* Fe2Co3Ni2 (R3m): r2SCAN+rVV10 (remark: doubtful: it includes the strain energy of another functional's geometry) ΔE_f 0.0 eV per atom
* Sn₂BiSbSe₅ (No. 8): TM (remark: doubtful: it includes the strain energy of another functional's geometry) ΔE_f -0.3 eV per atom
* WRuNiSi₃ (No. 160): BEEF-vdW (remark: doubtful: it includes the strain energy of another functional's geometry) ΔE_f -0.1 eV per atom
* YPd₂Ge₂ (No. 139): r²SCAN ΔE_f -0.8 eV per atom
* BaCa2Sn (Cmcm): PBEsol ΔE_f -0.5 eV per atom
* Pt4ZnAl3 (I4/mmm): r2SCAN+SOC (remark: doubtful: it includes the strain energy of another functional's geometry) ΔE_f -0.9 eV per atom
* Sn₄GeSSe₉ (No. 8): HSE06+D3(BJ) (remark: doubtful: it includes the strain energy of another functional's geometry) ΔE_f -0.4 eV per atom
* PdSnSe₄ (No. 12): r2SCAN+D3(BJ) ΔE_f -0.4 eV per atom
* Ca₂ZrPt₃Ge₄ (No. 115): MACE-MPA-0 (machine-learned potential) ΔE_f -0.8 eV per atom
* Sc2In3N5 (R3m): PBEsol ΔE_f -0.7 eV per atom
* YNi4Sb2 (P42/mnm): optB86b-vdW (remark: doubtful: it includes the strain energy of another functional's geometry) ΔE_f -0.4 eV per atom
* CaCu₂SiSe₄ (No. 23): SOGGA ΔE_f -0.6 eV per atom
* AlPSe₃ (No. 146): PET-OMAD-S+D3(BJ) (machine-learned potential) ΔE_f -0.4 eV per atom
* La₅Pt₂ (No. 15): PBEsol ΔE_f -0.7 eV per atom
* Au₈In₂SnPbSb₄ (No. 65): BEEF-vdW (remark: doubtful: it includes the strain energy of another functional's geometry) ΔE_f 0.0 eV per atom
* Ta₂S (No. 129), 2D slab, layer number N = 1: LDA (remark: doubtful: it includes the strain energy of another functional's geometry) ΔE_f -0.7 eV per atom
* Ti₆Rh₇Al₁₆ (No. 225): LAK (remark: doubtful: it includes the strain energy of another functional's geometry) ΔE_f -0.8 eV per atom
* Ta₂Nb₃V₂N₇ (No. 156): PBEsol ΔE_f -1.3 eV per atom
* CoCuInBi (Pmn21): PET-OMat-S (machine-learned potential) ΔE_f 0.2 eV per atom
* LaCuO₃ (No. 57): r²SCAN ΔE_f -2.2 eV per atom
* Sr₂AgAl (No. 11): PET-OMAD-S (machine-learned potential) ΔE_f -0.2 eV per atom
* LuSbI₆ (No. 5): SCAN+rVV10 (remark: doubtful: it includes the strain energy of another functional's geometry) ΔE_f -1.2 eV per atom
* Fe₃Co₃Ga₂ (No. 47): r²SCAN ΔE_f -0.2 eV per atom
* ZnInGa (No. 12): PET-OMAD-S (machine-learned potential) ΔE_f 0.0 eV per atom